Computed values

Q: What does PBE0-D3(BJ)//ωB97X-D3(BJ) give for the pre-reaction adduct in the vapor-phase ligand substitution RhCl(PF3)2 + SiH3N(CH3)2 → Rh(N(CH3)2)(PF3)2 + SiH3Cl (2S+1 = 1) (remark: not checked against measurements)?
A: The ΔH_298 with respect to the isolated reactants is -118.5 kJ mol⁻¹.

Q: What does r2SCAN-D4//ωB97X-D3(BJ) give for an intermediate of the gas-phase ligand exchange TiBr4 + AlH(CH3)2 → TiHBr3 + Al(CH3)2Br (singlet, with both the old and the new bonds) (remark: not checked against measurements)?
A: The ΔH_298 with respect to the isolated reactants is -81.9 kJ mol⁻¹.

Task: estimate the PW6B95-D3(BJ)//ωB97X-D3(BJ) result for an intermediate minimum on the potential energy surface for the gas-phase ligand exchange TaF5 + Al(C2H5)3 → Ta(C2H5)F4 + Al(C2H5)2F (on the singlet surface, new bonds made with the old ones still present) (remark: not checked against measurements).
Answer: ΔH_298 with respect to the isolated reactants -116.3 kJ mol⁻¹

Q: What does PW6B95-D3(BJ)//ωB97X-D3(BJ) give for the reactant complex of the gas-phase abstraction MoCl4 + SiH3 → MoCl3 + SiH3Cl (quartet) (remark: not checked against measurements)?
A: The ΔH_298 with respect to the isolated reactants is -62.5 kJ mol⁻¹.